Calculated properties

Calculations on Ca2ZnNAs (space group P2_1/m, No. 11) with PBEsol yield a lowest optical phonon at the zone centre (negative if imaginary) of 67.88 cm⁻¹.
With PBEsol, we obtain for In4PAs2Sb (space group I-42m, No. 121) a lowest optical phonon at the zone centre (negative if imaginary) of 46.65 cm⁻¹.
With PET-OMAD-S (machine-learned potential), we obtain for Sr2Pt2GaAl (space group Ibam, No. 72) a lowest optical phonon at the zone centre (negative if imaginary) of 50.51 cm⁻¹.
Calculations on SrAg2Zn (space group R-3m, No. 166) with PBEsol yield a lowest optical phonon at the zone centre (negative if imaginary) of 61.37 cm⁻¹.
Calculations on WRhNi6 (space group I4/mmm, No. 139) with SevenNet-l3i5 (machine-learned potential) yield a lowest optical phonon at the zone centre (negative if imaginary) of 93.08 cm⁻¹.
With PBEsol, we obtain for MoAlN2 (space group P3m1, No. 156) a lowest optical phonon at the zone centre (negative if imaginary) of 164.9 cm⁻¹.
Calculations on FrICl2 (space group R-3m, No. 166) with PBEsol yield a lowest optical phonon at the zone centre (negative if imaginary) of 39.68 cm⁻¹.
Calculations on Mg2GeSe4 (space group I-42m, No. 121) with PBEsol yield a lowest optical phonon at the zone centre (negative if imaginary) of 59.89 cm⁻¹, a mean electronic relative permittivity of 5.642, a long-wavelength refractive index (mean over directions) of 2.375 and a birefringence (extraordinary less ordinary index) of 0.024.
Calculations on Ba2PdGa2 (space group C2/m, No. 12) with PET-MAD-S 1.6 (machine-learned potential) yield a lowest optical phonon at the zone centre (negative if imaginary) of 48.36 cm⁻¹.
Calculations on Ti3Ta2C4 (space group C2/m, No. 12) with PBEsol yield a lowest optical phonon at the zone centre (negative if imaginary) of 134.4 cm⁻¹.
Calculations on Sc4Ga2O (space group I4/mmm, No. 139) with SevenNet-l3i5 (machine-learned potential) yield a lowest optical phonon at the zone centre (negative if imaginary) of -95.47 cm⁻¹.
With Stillinger-Weber (force field), we obtain for Zn5Se3Te2 (space group R3m) a lowest optical phonon at the zone centre (negative if imaginary) of 38.12 cm⁻¹.
Calculations on La6SbTe3S2 (space group C2/m) with PBEsol yield a lowest optical phonon at the zone centre (negative if imaginary) of 60.22 cm⁻¹.
Calculations on Y2ScAlO6 (space group P2_1/c, No. 14) with PBEsol yield a lowest optical phonon at the zone centre (negative if imaginary) of 113.8 cm⁻¹.
With PET-OMat-S (machine-learned potential), we obtain for Hf3VAl2C2 (space group P3m1) a lowest optical phonon at the zone centre (negative if imaginary) of 57.20 cm⁻¹.
Calculations on Ti2Pd3Ag (space group P4/mmm, No. 123) with EAM (force field) yield a lowest optical phonon at the zone centre (negative if imaginary) of 64.64 cm⁻¹.
With PBEsol, we obtain for InAl2As3 (space group Pmn21) a lowest optical phonon at the zone centre (negative if imaginary) of 45.57 cm⁻¹.
With PBEsol, we obtain for Ba2GeBi2 (space group C2/m, No. 12) a lowest optical phonon at the zone centre (negative if imaginary) of 31.76 cm⁻¹.
Calculations on Y6RhZn5 (space group Cmmm) with PBEsol yield a lowest optical phonon at the zone centre (negative if imaginary) of 52.32 cm⁻¹.
With PET-MAD-S 1.6 (machine-learned potential), we obtain for WIr2Al (space group P4/mmm, No. 123) a lowest optical phonon at the zone centre (negative if imaginary) of 100.2 cm⁻¹.
With PBEsol, we obtain for Na2Nb2Se3S (space group P3m1) a lowest optical phonon at the zone centre (negative if imaginary) of 41.92 cm⁻¹.
Calculations on TiPdGe (space group P-6m2, No. 187) with SevenNet-l3i5 (machine-learned potential) yield a lowest optical phonon at the zone centre (negative if imaginary) of 97.71 cm⁻¹.
With PBEsol, we obtain for Ti6CoCu (space group I4/mmm, No. 139) a lowest optical phonon at the zone centre (negative if imaginary) of 119.1 cm⁻¹.
With SevenNet-l3i5 (machine-learned potential), we obtain for HfNb4N5 (space group I4/m) a lowest optical phonon at the zone centre (negative if imaginary) of 100.6 cm⁻¹.
Calculations on IrRh2Zn (space group I4/mmm, No. 139) with PET-OMAD-S (machine-learned potential) yield a lowest optical phonon at the zone centre (negative if imaginary) of 160.2 cm⁻¹.
Calculations on MgLa2SiO6 (space group I4/m) with MACE-MPA-0 (machine-learned potential) yield a lowest optical phonon at the zone centre (negative if imaginary) of -59.98 cm⁻¹.
Calculations on ZrNbMn2 (space group P4/mmm) with MACE-MPA-0 (machine-learned potential) yield a lowest optical phonon at the zone centre (negative if imaginary) of 95.72 cm⁻¹.
Calculations on Y6In3O2 (space group I4/mmm, No. 139) with MACE-MPA-0 (machine-learned potential) yield a lowest optical phonon at the zone centre (negative if imaginary) of 44.82 cm⁻¹.
With PET-OMat-S (machine-learned potential), we obtain for Fe5NiAl6 (space group Cmmm, No. 65) a lowest optical phonon at the zone centre (negative if imaginary) of 112.4 cm⁻¹.
With PBEsol, we obtain for Ni8Ga2Sb (space group C2/m, No. 12) a lowest optical phonon at the zone centre (negative if imaginary) of 109.1 cm⁻¹.
With PBEsol, we obtain for FeNi2 (space group Cmcm, No. 63) a lowest optical phonon at the zone centre (negative if imaginary) of 186.7 cm⁻¹.
Calculations on MgCdZn2Te4 (space group R3m, No. 160) with PET-OMat-S (machine-learned potential) yield a lowest optical phonon at the zone centre (negative if imaginary) of 26.61 cm⁻¹.